Calculated properties

r²SCAN predicts that Cd₃Ti₄ (space group #139) (remark: the magnetic order is undecided) has a net magnetic moment of 0.3 μB/atom. r²SCAN predicts that Zn₄TeS₃ (space group #160) has a net magnetic moment of 0.0 μB/atom.